Calculated properties

| compound | symmetry | case | theory | remark | ionization potential (IP) [eV] |
|---|---|---|---|---|---|
| La2SeF2Cl2 | R-3m | two-dimensional structure, 1 monolayer | rVV10 | - | 6.8 |
| Cu2CdSiSe3Te | Cm | (010) surface, 8.2 Å film | SOGGA | - | 5.3 |
| PbFAt | P4/nmm | two-dimensional structure, 1 monolayer | r2SCAN+rVV10 | - | 6.2 |
| SrCa2N2 | P-3m1 | (11-20)-oriented surface, d_slab = 7.9 Å | DFT (r2SCAN) | - | 2.7 |
| Ba2AuO2Br | R-3m | (11-20)-oriented surface, d_slab = 4.3 Å | hybrid DFT (HSE06) | - | 4.3 |
| Rb2ReBr6 | Fm-3m | (111) surface, 12.1 Å film | hybrid DFT (HSE06) | not the ground state | 6.5 |
| thortveitite-type Sc2Ge2O7 | - | (110)-oriented surface, d_slab = 5.1 Å | DFT (r2SCAN) | - | 7.5 |
| Hg2ZnSe3 | P3m1 | (11-20)-oriented surface, d_slab = 4.2 Å | PBEsol+D3(BJ) | - | 5.5 |
| AgPbSeF | P4/nmm | (101)-oriented surface, d_slab = 11.2 Å | hybrid DFT (HSE06) | - | 5.5 |
| SrCaCr2O8 | I-4m2 | (100) surface, 11.1 Å film | hybrid DFT (HSE06) | - | 8.3 |
| KCaBrI2 | P21/m | (010)-oriented surface, d_slab = 9.1 Å | DFT (LDA) | - | 6.0 |
| Ca2Cr3O8 | C2/m | (110) surface, 15.3 Å film | hybrid DFT (HSE06) | doubtful: the cells may be in different spin or electronic states, so their differences needn't come from the stated change | 5.5 |
| LiEuO2 | Pnma | (100)-oriented surface, d_slab = 16.9 Å | hybrid DFT (HSE06) | - | 6.2 |
| Cd4ZnSeTe4 | R3m | (11-20)-oriented surface, d_slab = 8.9 Å | DFT (r2SCAN) | - | 5.6 |
| LaTaN2O | Pmc21 | (010)-oriented surface, d_slab = 11.3 Å | r2SCAN+D3(BJ) | - | 5.1 |
| MgCdSSe | Pm | (010)-oriented surface, d_slab = 14.6 Å | hybrid DFT (HSE06) | - | 6.6 |
| Te2SeO7 | Pmn21 | two-dimensional structure, 2 ML | rVV10 | - | 8.3 |
| SrSeO3 | P21/m | (100)-oriented surface, d_slab = 12.6 Å | TASK | - | 5.2 |
| InAl2NAs2 | P3m1 | (11-20)-oriented surface, d_slab = 3.9 Å | N12-SX | - | 5.6 |
| In5AsSb4 | Cm | (010) surface, 6.8 Å film | hybrid DFT (HSE06) | - | 5.0 |
| Hf2Pt2S3Se5 | - | two-dimensional structure | hybrid DFT (HSE06) | doubtful | 6.1 |
| Ba2ZnBi2 | Cmc21 | (100)-oriented surface, d_slab = 7.3 Å | DFT (r2SCAN) | - | 3.5 |
| WTe2 | P-6m2 | two-dimensional structure, 2 ML | r2SCAN+rVV10 | - | 4.8 |
| Tl2Pb2Se3 | C2/m | (110)-oriented surface, d_slab = 4.1 Å | DFT (r2SCAN) | - | 4.9 |